DFT results

[MACE-MPA-0 (machine-learned potential)] monoclinic NiPdSi2 [No. 4], (100) face, 9.0 Å slab: surface energy = 1.0 J/m2